Calculated properties

perfect fcc lattice of iridium, uniaxial extension normal to (210), 0 K, transverse dimensions held constant, no shearing, minimal periodic cell forbids slip, + = tension
functional: RPBE
σ<sub>n</sub> at ε = 0%: -0.1 GPa
σ<sub>n</sub> at ε = 3%: 15.6 GPa
σ<sub>n</sub> at ε = 6%: 27.2 GPa
σ<sub>n</sub> at ε = 9%: 35.2 GPa
σ<sub>n</sub> at ε = 12%: 39.9 GPa
σ<sub>n</sub> at ε = 15%: 42.0 GPa

Ag replacing Cu at the Σ5 [001](210) symmetrical tilt boundary of fcc Cu, 0.14 nm² of GB area per Ag atom, stretched perpendicular to the GB plane at 0 K, in-plane lattice parameters fixed, bicrystal of 30 sites, 3.6 Å minimum width, GBs 12 Å apart, strain measured from the undoped bicrystal length, tension taken as positive
functional: DFT-PBEsol
σ<sub>n</sub> at ε = 18%: 17.5 GPa
σ<sub>n</sub> at ε = 19.5%: 17.6 GPa

Bi substituting for Au at the Σ7 (321)[-111] symmetric tilt grain boundary in fcc Au, 0.32 nm² of GB area per Bi atom, stretched perpendicular to the GB plane at 0 K, in-plane lattice parameters fixed, bicrystal of 44 sites, 5.1 Å minimum width, GBs 12 Å apart, strain measured from the undoped bicrystal length, tension taken as positive
functional: RPBE
σ<sub>n</sub> at ε = 0%: -3.0 GPa
σ<sub>n</sub> at ε = 3%: 0.9 GPa
σ<sub>n</sub> at ε = 6%: 3.7 GPa
σ<sub>n</sub> at ε = 9%: 5.0 GPa
σ<sub>n</sub> at ε = 10.5%: 5.5 GPa
σ<sub>n</sub> at ε = 11.25%: 4.2 GPa

Hg substituting for Al at the Σ9 (221)[1-10] symmetric tilt grain boundary in fcc Al, one Hg atom per 0.48 nm² of boundary, pulled along its normal at 0 K with the lateral lattice held, 80-site bicrystal 5.6 Å across at its narrowest with boundaries 14 Å apart, strain counted from the clean bicrystal's length, tension positive
functional: RPBE
remark: not fully relaxed
σ<sub>n</sub> at ε = 18%: 4.0 GPa
σ<sub>n</sub> at ε = 21%: 4.1 GPa

Σ13 (431)[-111] symmetric tilt grain boundary in bcc Mo, extension normal to the interface at 0 K, in-plane cell vectors frozen, 40-site bicrystal, minimum width 2.7 Å, interfaces 13 Å apart, 450 eV kinetic energy cutoff, strain relative to the solute-free bicrystal length, tensile stress positive
functional: DFT-r2SCAN
remark: not fully relaxed
σ<sub>n</sub> at ε = 14.25%: 20.0 GPa
σ<sub>n</sub> at ε = 15%: 18.9 GPa